{"compound": "C2F4", "space_group": "P21/c", "method": "r2SCAN+rVV10", "mean Bader basin volume (C) [Å³]": 6.5, "mean Bader basin volume (F) [Å³]": 14.2}
{"compound": "ScY2N3", "space_group": "No. 71", "method": "r2SCAN", "electrons per atom (filled shells, Y 4d)": 1.4, "band centre from the valence band top (filled shells, Y 4d) [eV]": -2.21, "electrons per atom (filled shells, Sc 3d)": 1.3, "band centre from the valence band top (filled shells, Sc 3d) [eV]": -2.00, "electrons per atom (filled shells, N 2p)": 4.2, "band centre from the valence band top (filled shells, N 2p) [eV]": -1.98}
{"compound": "AlPt2HfLa", "space_group": "No. 119", "method": "r2SCAN", "permittivity at 633 nm (ε1)": -4.6, "permittivity at 633 nm (ε2)": 14}
{"compound": "SnInNi3S2", "space_group": "No. 166", "method": "r2SCAN", "unscreened plasma energy of free electrons [eV]": 3.62, "least unscreened plasma energy over polarisations [eV]": 3.16, "lowest plasmon [eV]": 17.44, "sunlight absorbed by an opaque piece [%]": 49, "daylight through a 10 nm film [%]": 37, "width of hyperbolic range [eV]": 0.00}
{"compound": "FeTi5P6O24", "space_group": "No. 1", "method": "r2SCAN+U", "electron density of states mass [m_e]": 18, "effective density of conduction states at 300 K [per cm³]": 2e+21, "distance to the next conduction band of its spin [eV]": 0.23, "hole density of states mass [m_e]": 19, "effective density of valence states at 300 K [per cm³]": 2.1e+21, "distance to the next valence band of its spin [eV]": 0.11}
{"compound": "CoPbTlCl5", "space_group": "No. 15", "method": "r2SCAN+U+rVV10 shifted to the HSE06 gap", "refractive index at long wavelengths": 1.89, "electronic permittivity": 3.56, "refractive index at 589 nm": 1.94, "birefringence at long wavelengths": 0.054, "birefringence at 589 nm": 0.061, "Abbe number": 24}
{"compound": "Cu2AgZn6", "space_group": "C2/m", "method": "r2SCAN", "absorption of a small sphere in water (400 to 700 nm) [μm²/μm³]": 11, "absorption of a small sphere in water (700 to 1350 nm) [μm²/μm³]": 3.5}
{"compound": "AlScAg2Te4", "space_group": "No. 82", "method": "r2SCAN+rVV10", "nearest neighbours (Al–Te) [Å]": 2.62, "nearest neighbours (Ag–Te) [Å]": 2.78, "nearest neighbours (Sc–Te) [Å]": 2.79}
{"compound": "NbTe3", "space_group": "No. 63", "method": "r2SCAN+rVV10", "mean Bader basin volume (Nb) [Å³]": 14.8, "mean Bader basin volume (Te) [Å³]": 30.8}
{"compound": "La2TiPt4Si3", "space_group": "P-4m2", "method": "r2SCAN", "permittivity at 633 nm (ε1)": 2.5, "permittivity at 633 nm (ε2)": 15}
{"compound": "ScTaSbO6", "space_group": "P42nm", "method": "r2SCAN", "mean Bader charge (Sc) [e]": 2.14, "mean Bader charge (Ta) [e]": 2.96, "mean Bader charge (Sb) [e]": 2.64, "mean Bader charge (O) [e]": -1.29}
{"compound": "CuSc2N", "space_group": "No. 63", "method": "r2SCAN", "nearest neighbours (Sc–N) [Å]": 2.18, "nearest neighbours (Cu–Cu) [Å]": 2.55}